According to DFT (LDA), RuNiAl6(11-20) surface in P-6m2, no. 187 (6.3 Å film) has a mean nearest-neighbour distance of 2.428 angstrom, a film thickness measured between the outermost atomic centers of 4.452 angstrom and a smallest interatomic separation of 2.297 angstrom.
At the DFT-PBEsol level, wurtzite gallium mononitride(10-10) surface (11.0 Å film) shows a mean nearest-neighbour distance of 1.890 angstrom, a film thickness measured between the outermost atomic centers of 9.147 angstrom and a smallest interatomic separation of 1.810 angstrom.
At the DFT-PBEsol level, zinc-blende magnesium selenide(110) surface (10.5 Å film) shows a mean nearest-neighbour distance of 2.528 angstrom, a film thickness measured between the outermost atomic centers of 8.678 angstrom and a smallest interatomic separation of 2.494 angstrom.
At the DFT-PBEsol level, a (001) film of molybdenum (about 8 Å thick, with Ag for the outermost Mo) shows a mean nearest-neighbour distance of 2.744 angstrom, a vertical distance between the top and bottom atoms of 6.600 angstrom and a substituent–host NN distance in the slab of 2.868 angstrom.
According to DFT-r2SCAN, the (10-10) surface of wurtzite GaAs in P63mc (6.9 Å film) has a mean nearest-neighbour distance of 2.402 angstrom, a film thickness measured between the outermost atomic centers of 5.139 angstrom and a smallest interatomic separation of 2.364 angstrom.
According to r2SCAN+D3(BJ), a sheet of BiSbTe3 in P2/m, no. 10 (1 layer) has a mean nearest-neighbour distance of 3.039 angstrom, a vertical distance between the top and bottom atoms of 7.503 angstrom, a lattice constant a of 4.314 angstrom and a lattice constant b of 7.493 angstrom.
According to DFT-PBEsol, the (100) surface of orthorhombic MgGeN2 in Pna21 (8.3 Å film) has a mean nearest-neighbour distance of 1.851 angstrom, a film thickness measured between the outermost atomic centers of 6.611 angstrom and a smallest interatomic separation of 1.758 angstrom.
At the PBE+D3(BJ) level, a sheet of 1T-stannic selenide (5 layers) shows a mean nearest-neighbour distance of 2.729 angstrom, a vertical distance between the top and bottom atoms of 27.22 angstrom and an average spacing between adjacent layers of 6.007 angstrom.
According to DFT-PBEsol, TiPdSi2(010) surface in P21/m, no. 11 (5.3 Å film) has a mean nearest-neighbour distance of 2.425 angstrom, a film thickness measured between the outermost atomic centers of 3.966 angstrom and a smallest interatomic separation of 2.365 angstrom.
According to DFT-PBE, RuNi(101) surface in P4/mmm, no. 123 (6.4 Å film) has a mean nearest-neighbour distance of 2.541 angstrom, a film thickness measured between the outermost atomic centers of 4.136 angstrom and a smallest interatomic separation of 2.538 angstrom.
At the DFT-PBEsol level, orthorhombic nickel monogermanide(010) surface (5.2 Å film) shows a mean nearest-neighbour distance of 2.310 angstrom, a film thickness measured between the outermost atomic centers of 3.367 angstrom and a smallest interatomic separation of 2.306 angstrom.
At the DFT-PBE level, the (100) surface of epsilon-Ag3Sn in Pmmn (4.9 Å film) shows a mean nearest-neighbour distance of 2.983 angstrom, a film thickness measured between the outermost atomic centers of 2.584 angstrom and a smallest interatomic separation of 2.976 angstrom.
According to DFT-PBE, PdNiSi2(100) surface in Pmn21, no. 31 (6.8 Å film) has a mean nearest-neighbour distance of 2.303 angstrom, a film thickness measured between the outermost atomic centers of 5.018 angstrom and a smallest interatomic separation of 2.229 angstrom.
At the DFT-PBE level, the (111) surface of fluorite CdF2 in Fm-3m (15.9 Å film) shows a mean nearest-neighbour distance of 2.379 angstrom, a film thickness measured between the outermost atomic centers of 14.33 angstrom and a smallest interatomic separation of 2.378 angstrom.
At the PBE+D3(BJ) level, a sheet of SrHfTe6 in Amm2 (2 layers) shows a mean nearest-neighbour distance of 3.060 angstrom, a vertical distance between the top and bottom atoms of 21.79 angstrom and an average spacing between adjacent layers of 12.64 angstrom.
According to DFT-PBEsol, WMoGe4(110) surface in Cmme, no. 67 (6.1 Å film) has a mean nearest-neighbour distance of 2.505 angstrom, a film thickness measured between the outermost atomic centers of 5.538 angstrom and a smallest interatomic separation of 2.452 angstrom.
At the DFT-r2SCAN level, Cd2ZnTe3(100) surface in Imm2, no. 44 (4.5 Å film) shows a mean nearest-neighbour distance of 2.642 angstrom, a film thickness measured between the outermost atomic centers of 2.723 angstrom and a smallest interatomic separation of 2.564 angstrom.
According to DFT-r2SCAN, NiAgCu2(100) surface in I-4m2, no. 119 (7.4 Å film) has a mean nearest-neighbour distance of 2.515 angstrom, a film thickness measured between the outermost atomic centers of 5.920 angstrom and a smallest interatomic separation of 2.478 angstrom.
At the DFT-PBEsol level, WC-type vanadium(IV) carbide(11-20) surface (8.4 Å film) shows a mean nearest-neighbour distance of 2.001 angstrom, a film thickness measured between the outermost atomic centers of 6.765 angstrom and a smallest interatomic separation of 1.887 angstrom.
According to DFT-PBEsol, TiW2CN2(11-20) surface in P-6m2, no. 187 (7.2 Å film) has a mean nearest-neighbour distance of 2.071 angstrom, a film thickness measured between the outermost atomic centers of 5.558 angstrom and a smallest interatomic separation of 1.960 angstrom.
According to DFT-PBEsol, the (110) surface of chalcopyrite ZnSnP2 in I-42d (6.0 Å film) has a mean nearest-neighbour distance of 2.379 angstrom, a film thickness measured between the outermost atomic centers of 4.419 angstrom and a smallest interatomic separation of 2.321 angstrom.
At the PBE+D3(BJ) level, a sheet of ZrCl in R-3m (1 layer) shows a mean nearest-neighbour distance of 2.631 angstrom, a vertical distance between the top and bottom atoms of 5.873 angstrom and a lattice constant a of 3.404 angstrom.
At the DFT-PBEsol level, Ti2CoCuSb2(11-20) surface in R3m, no. 160 (8.4 Å film) shows a mean nearest-neighbour distance of 2.464 angstrom, a film thickness measured between the outermost atomic centers of 6.691 angstrom and a smallest interatomic separation of 2.291 angstrom.
At the DFT-r2SCAN level, InGaAs2(11-20) surface in P3m1, no. 156 (8.3 Å film) shows a mean nearest-neighbour distance of 2.483 angstrom, a film thickness measured between the outermost atomic centers of 6.976 angstrom and a smallest interatomic separation of 2.410 angstrom.
At the rev-vdW-DF2 level, a sheet of SnBi2Se2Te2 in R3m (1 layer) shows a mean nearest-neighbour distance of 2.967 angstrom, a vertical distance between the top and bottom atoms of 11.21 angstrom and a lattice constant a of 4.262 angstrom.
At the DFT-PBEsol level, CsTlClI(110) surface in P4mm, no. 99 (6.8 Å film) shows a mean nearest-neighbour distance of 3.071 angstrom, a film thickness measured between the outermost atomic centers of 3.442 angstrom and a smallest interatomic separation of 2.853 angstrom.
According to DFT-r2SCAN, yttrium platinum antimonide(110) surface in F-43m, no. 216 (11.5 Å film) has a mean nearest-neighbour distance of 2.772 angstrom, a film thickness measured between the outermost atomic centers of 9.580 angstrom and a smallest interatomic separation of 2.679 angstrom.
At the DFT-PBEsol level, caesium graphite(10-10) surface in P6/mmm, no. 191 (12.9 Å film) shows a mean nearest-neighbour distance of 1.624 angstrom, a film thickness measured between the outermost atomic centers of 13.61 angstrom and a smallest interatomic separation of 1.427 angstrom.
According to DFT-PBE, WSiC2(11-20) surface in P63mc, no. 186 (4.7 Å film) has a mean nearest-neighbour distance of 1.881 angstrom, a film thickness measured between the outermost atomic centers of 3.226 angstrom and a smallest interatomic separation of 1.823 angstrom.
According to DFT-PBE, the (100) surface of ZrTiN2 in C2/m (13.3 Å film) has a mean nearest-neighbour distance of 2.140 angstrom, a film thickness measured between the outermost atomic centers of 11.25 angstrom and a smallest interatomic separation of 1.983 angstrom.
At the DFT-PBEsol level, Zr3CN2(001) surface in I4/mmm, no. 139 (6.9 Å film) shows a mean nearest-neighbour distance of 2.243 angstrom, a film thickness measured between the outermost atomic centers of 4.689 angstrom and a smallest interatomic separation of 2.191 angstrom.
At the DFT-PBE level, the (100) surface of CoCuSi2 in Pmn21 (3.4 Å film) shows a mean nearest-neighbour distance of 2.224 angstrom, a film thickness measured between the outermost atomic centers of 1.969 angstrom and a smallest interatomic separation of 2.192 angstrom.